ZnCoSnO4 (space group #74), T = 300 K; r2SCAN+U; frequency below which phonons contribute 50% of κ$_{L}$ in 100 nm grains 87 cm⁻¹; frequency below which phonons contribute 90% of κ$_{L}$ in 100 nm grains 237 cm⁻¹
YSF (space group Pnma), evaluated at temperature T = 300 K; r²SCAN; frequency below which phonons contribute 50% of κ$_{L}$ in 100 nm grains 79 cm⁻¹; frequency below which phonons contribute 90% of κ$_{L}$ in 100 nm grains 232 cm⁻¹
Bi$_{2}$NiO$_{6}$ (space group Pnnm), evaluated at temperature T = 600 K; r2SCAN+U; frequency below which phonons contribute 50% of κ$_{L}$ in 100 nm grains 71 cm⁻¹; frequency below which phonons contribute 90% of κ$_{L}$ in 100 nm grains 139 cm⁻¹
BaSnOTe (space group Pnma), evaluated at temperature T = 300 K; r2SCAN+rVV10; frequency below which phonons contribute 50% of κ$_{L}$ in 100 nm grains 40 cm⁻¹; frequency below which phonons contribute 90% of κ$_{L}$ in 100 nm grains 101 cm⁻¹
MgGaRhO$_{4}$ (space group Imma), evaluated at temperature T = 600 K; r²SCAN; frequency below which phonons contribute 50% of κ$_{L}$ in 100 nm grains 121 cm⁻¹; frequency below which phonons contribute 90% of κ$_{L}$ in 100 nm grains 270 cm⁻¹
CdGa$_{4}$As$_{4}$Se (space group R3m), evaluated at temperature T = 300 K; r²SCAN; frequency below which phonons contribute 50% of κ$_{L}$ in 100 nm grains 78 cm⁻¹; frequency below which phonons contribute 90% of κ$_{L}$ in 100 nm grains 147 cm⁻¹
ZnPdO$_{3}$ (space group R$\bar{3}$), evaluated at temperature T = 600 K; r²SCAN; frequency below which phonons contribute 50% of κ$_{L}$ in 100 nm grains 83 cm⁻¹; frequency below which phonons contribute 90% of κ$_{L}$ in 100 nm grains 210 cm⁻¹
VMoO5 (space group Cm), at 600 K; r2SCAN+U; frequency below which phonons contribute 50% of κ$_{L}$ in 100 nm grains 91 cm⁻¹; frequency below which phonons contribute 90% of κ$_{L}$ in 100 nm grains 396 cm⁻¹
ThNBr (space group P4/nmm), evaluated at temperature T = 600 K; r2SCAN+rVV10; frequency below which phonons contribute 50% of κ$_{L}$ in 100 nm grains 88 cm⁻¹; frequency below which phonons contribute 90% of κ$_{L}$ in 100 nm grains 464 cm⁻¹
Cd2SnGeP4 (space group I-4), at 300 K; r²SCAN; frequency below which phonons contribute 50% of κ$_{L}$ in 100 nm grains 53 cm⁻¹; frequency below which phonons contribute 90% of κ$_{L}$ in 100 nm grains 116 cm⁻¹
SrMnP$_{2}$O$_{7}$ (space group P2$_{1}$/c), evaluated at temperature T = 300 K; r2SCAN+U; frequency below which phonons contribute 50% of κ$_{L}$ in 100 nm grains 59 cm⁻¹; frequency below which phonons contribute 90% of κ$_{L}$ in 100 nm grains 152 cm⁻¹
Au$_{2}$SnF$_{8}$ (space group P$\bar{1}$), evaluated at temperature T = 300 K; r2SCAN+rVV10; frequency below which phonons contribute 50% of κ$_{L}$ in 100 nm grains 43 cm⁻¹; frequency below which phonons contribute 90% of κ$_{L}$ in 100 nm grains 229 cm⁻¹